{"compound": "F-43m InAs host with calcium incorporated at 1.56% of the indium lattice positions (2.8×10²⁰ cm⁻³)", "system": "neutral dopants in a periodic supercell, lattice constants fixed at the undoped r2SCAN+rVV10 values, without SOC", "method": "TASK on r2SCAN geometries", "remark": "not checked against measurements", "change in VBM energy due to doping, with the host atom cores as reference [eV]": 0.015, "valence-band-edge spectral weight after doping [%]": 97, "fraction of the valence band edge state on calcium [%]": 1.0, "ΔE_CBM (doped minus undoped, host cores aligned) [eV]": 0.065, "unfolded spectral weight of the conduction band minimum [%]": 95, "CBM weight on Ca [%]": 0.1}
{"compound": "InGaZnO4 (R3m) doped with antimony to 4.9×10²⁰ atoms/cm³ (4% of the zinc sites)", "system": "ordered uncharged dopants of point symmetry m, crystal with separate gallium and zinc layers, r2SCAN-optimized lattice of the undoped material, spin-orbit effects ignored", "method": "LAK on r2SCAN geometries", "remark": "not checked against measurements", "change in VBM energy due to doping, with the host atom cores as reference [eV]": -0.032, "valence-band-edge spectral weight after doping [%]": 90, "fraction of the valence band edge state on antimony [%]": 0.0, "ΔE_CBM (doped minus undoped, host cores aligned) [eV]": 0.242, "unfolded spectral weight of the conduction band minimum [%]": 73, "CBM weight on Sb [%]": 8.7}
{"compound": "InN (P63mc) with Sn on 6.25% of the In sites (2.0×10²¹ cm⁻³)", "system": "periodic array of neutral dopants, at the undoped r2SCAN lattice, no spin-orbit coupling", "method": "LAK on r2SCAN geometries", "remark": "not checked against measurements", "change in VBM energy due to doping, with the host atom cores as reference [eV]": -0.055, "valence-band-edge spectral weight after doping [%]": 89, "fraction of the valence band edge state on tin [%]": 0.3, "ΔE_CBM (doped minus undoped, host cores aligned) [eV]": -0.187, "unfolded spectral weight of the conduction band minimum [%]": 97, "CBM weight on Sn [%]": 4.2}
{"compound": "α-phase Ga2O3 (space group R-3c) with 3.12% of the Ga atoms replaced by Zr (1.3×10²¹ cm⁻³)", "system": "periodic charge-neutral doping, pristine r2SCAN lattice constants, SOC not included", "method": "TASK on r2SCAN geometries", "remark": "not checked against measurements", "change in VBM energy due to doping, with the host atom cores as reference [eV]": -0.067, "valence-band-edge spectral weight after doping [%]": 96, "fraction of the valence band edge state on zirconium [%]": 0.1, "ΔE_CBM (doped minus undoped, host cores aligned) [eV]": 0.042, "unfolded spectral weight of the conduction band minimum [%]": 97, "CBM weight on Zr [%]": 0.4}
{"compound": "F-43m InP host with aluminum incorporated at 1.56% of the indium lattice positions (3.1×10²⁰ cm⁻³)", "system": "neutral dopants in a periodic supercell, lattice constants fixed at the undoped r2SCAN+rVV10 values, without SOC", "method": "LAK on r2SCAN geometries", "remark": "not checked against measurements", "change in VBM energy due to doping, with the host atom cores as reference [eV]": -0.009, "valence-band-edge spectral weight after doping [%]": 99, "fraction of the valence band edge state on aluminum [%]": 0.1, "ΔE_CBM (doped minus undoped, host cores aligned) [eV]": 0.002, "unfolded spectral weight of the conduction band minimum [%]": 100, "CBM weight on Al [%]": 0.4}
{"compound": "MgZnO2 (Pmc21) with Nb replacing 6.25% of the Zn atoms, i.e. 1.3×10²¹ Nb atoms per cm³", "system": "ordered alloy, neutral dopants in a periodic supercell, undoped r2SCAN lattice parameters, without SOC", "method": "LAK on r2SCAN geometries", "remark": "not checked against measurements", "change in VBM energy due to doping, with the host atom cores as reference [eV]": -0.051, "valence-band-edge spectral weight after doping [%]": 87, "fraction of the valence band edge state on niobium [%]": 0.1, "VBM exchange splitting ΔE_ex (minority − majority) [eV]": 0.003, "ΔE_CBM (doped minus undoped, host cores aligned) [eV]": -0.006, "unfolded spectral weight of the conduction band minimum [%]": 95}
{"compound": "heavily cadmium-doped BAs (F-43m, 1.1×10²¹ dopant atoms/cm³ on 3.12% of the boron sites)", "system": "periodic charge-neutral doping, pristine r2SCAN lattice constants, SOC not included", "method": "r2SCAN", "remark": "not checked against measurements", "change in VBM energy due to doping, with the host atom cores as reference [eV]": 0.364, "valence-band-edge spectral weight after doping [%]": 70, "fraction of the valence band edge state on cadmium [%]": 8.3, "ΔE_CBM (doped minus undoped, host cores aligned) [eV]": 0.066, "unfolded spectral weight of the conduction band minimum [%]": 94, "CBM weight on Cd [%]": 1.9}
{"compound": "InGaZnO4 (R3m) doped with boron to 7.7×10²⁰ atoms/cm³ (6.25% of the zinc sites)", "system": "ordered uncharged dopants of point symmetry m, crystal with separate gallium and zinc layers, r2SCAN-optimized lattice of the undoped material, spin-orbit effects ignored", "method": "TASK on r2SCAN geometries", "remark": "not checked against measurements; another form is close in energy, and other methods may prefer it", "change in VBM energy due to doping, with the host atom cores as reference [eV]": -0.029, "valence-band-edge spectral weight after doping [%]": 79, "fraction of the valence band edge state on boron [%]": 0.0, "ΔE_CBM (doped minus undoped, host cores aligned) [eV]": -0.078, "unfolded spectral weight of the conduction band minimum [%]": 98, "CBM weight on B [%]": 0.3}
{"compound": "Be-substituted 4H-SiC (P63mc, 2.78% of Si atoms replaced, dopant density 1.3×10²¹ cm⁻³)", "system": "periodic supercell, dopant charge state q = 0, h site next to 4 C, undoped r2SCAN cell parameters, site point group 3m, SOC not included", "method": "TASK on r2SCAN geometries", "remark": "not checked against measurements; another form is close in energy, and other methods may prefer it", "change in VBM energy due to doping, with the host atom cores as reference [eV]": 0.305, "valence-band-edge spectral weight after doping [%]": 60, "fraction of the valence band edge state on beryllium [%]": 3.9, "VBM exchange splitting ΔE_ex (minority − majority) [eV]": 0.137, "ΔE_CBM (doped minus undoped, host cores aligned) [eV]": 0.140, "unfolded spectral weight of the conduction band minimum [%]": 99}
{"compound": "P-4m2 phase of InAlP2 with zinc substituted for 3.12% of its aluminum atoms (3.4×10²⁰ dopants per cm³)", "system": "ordered alloy, neutral dopants in a periodic supercell, undoped r2SCAN lattice parameters, without SOC", "method": "r2SCAN", "remark": "not checked against measurements", "change in VBM energy due to doping, with the host atom cores as reference [eV]": 0.056, "valence-band-edge spectral weight after doping [%]": 94, "fraction of the valence band edge state on zinc [%]": 1.3, "ΔE_CBM (doped minus undoped, host cores aligned) [eV]": 0.032, "unfolded spectral weight of the conduction band minimum [%]": 99, "CBM weight on Zn [%]": 0.3}
{"compound": "Ti-substituted 4H-SiC (P63mc, 6.25% of C atoms replaced, dopant density 3.0×10²¹ cm⁻³)", "system": "periodic supercell, dopant charge state q = 0, k site next to 4 Si, undoped r2SCAN cell parameters, site point group C_s, SOC not included", "method": "LAK on r2SCAN geometries", "remark": "not checked against measurements; the structure may be peculiar to so small a cell", "change in VBM energy due to doping, with the host atom cores as reference [eV]": -0.265, "valence-band-edge spectral weight after doping [%]": 73, "fraction of the valence band edge state on titanium [%]": 2.4}
{"compound": "MgZnO2 (space group 26, Pmc2₁) with an W concentration of 6.6×10²⁰ cm⁻³ on Mg sites (3.12% of them)", "system": "ordered (non-random) alloy, ordered array of neutral dopants, undoped-host r2SCAN cell, site point group Cs, SOC off", "method": "TASK on r2SCAN geometries", "remark": "not checked against measurements; another form is close in energy, and other methods may prefer it", "change in VBM energy due to doping, with the host atom cores as reference [eV]": -0.015, "valence-band-edge spectral weight after doping [%]": 93, "fraction of the valence band edge state on tungsten [%]": 0.1, "VBM exchange splitting ΔE_ex (minority − majority) [eV]": 0.006, "ΔE_CBM (doped minus undoped, host cores aligned) [eV]": -0.033, "unfolded spectral weight of the conduction band minimum [%]": 84}
{"compound": "AlSb (F-43m) with Ge on 6.25% of the Sb sites (1.1×10²¹ cm⁻³)", "system": "periodic array of neutral dopants, at the undoped r2SCAN+rVV10 lattice, no spin-orbit coupling", "method": "HSE06 on r2SCAN geometries", "remark": "not checked against measurements", "change in VBM energy due to doping, with the host atom cores as reference [eV]": 0.141, "valence-band-edge spectral weight after doping [%]": 99, "fraction of the valence band edge state on germanium [%]": 5.6, "ΔE_CBM (doped minus undoped, host cores aligned) [eV]": 0.069, "unfolded spectral weight of the conduction band minimum [%]": 100, "CBM weight on Ge [%]": 1.5}
{"compound": "MoS2 (2H polytype, P63/mmc) containing 3.7×10²⁰ Re atoms per cm³ on 2% of its Mo lattice sites", "system": "layered bulk, neutral dopants in a periodic supercell, undoped r2SCAN+rVV10 lattice parameters, without SOC", "method": "r2SCAN on r2SCAN+rVV10 geometries", "remark": "not checked against measurements", "change in VBM energy due to doping, with the host atom cores as reference [eV]": -0.018, "valence-band-edge spectral weight after doping [%]": 99, "fraction of the valence band edge state on rhenium [%]": 1.0, "ΔE_CBM (doped minus undoped, host cores aligned) [eV]": -0.032, "unfolded spectral weight of the conduction band minimum [%]": 95, "CBM weight on Re [%]": 7.7}
{"compound": "Be-doped 3C-SiC (F-43m, 7.6×10²⁰ cm⁻³, 1.56% of Si sites substituted)", "system": "periodic doping, neutral charge state, lattice vectors held at pristine r2SCAN values, 3m symmetry at the dopant, SOC off", "method": "LAK on r2SCAN geometries", "remark": "not checked against measurements; another form is close in energy, and other methods may prefer it", "change in VBM energy due to doping, with the host atom cores as reference [eV]": 0.088, "valence-band-edge spectral weight after doping [%]": 79, "fraction of the valence band edge state on beryllium [%]": 2.8, "VBM exchange splitting ΔE_ex (minority − majority) [eV]": -0.034, "ΔE_CBM (doped minus undoped, host cores aligned) [eV]": 0.070, "unfolded spectral weight of the conduction band minimum [%]": 99}
{"compound": "In2O3 (Ia-3) with Br on 4.17% of the O sites (1.9×10²¹ cm⁻³)", "system": "periodic array of neutral dopants, at the undoped r2SCAN lattice, no spin-orbit coupling", "method": "LAK on r2SCAN geometries", "remark": "not checked against measurements", "change in VBM energy due to doping, with the host atom cores as reference [eV]": -0.054, "valence-band-edge spectral weight after doping [%]": 92, "fraction of the valence band edge state on bromine [%]": 1.8, "ΔE_CBM (doped minus undoped, host cores aligned) [eV]": 0.013, "unfolded spectral weight of the conduction band minimum [%]": 95, "CBM weight on Br [%]": 1.7}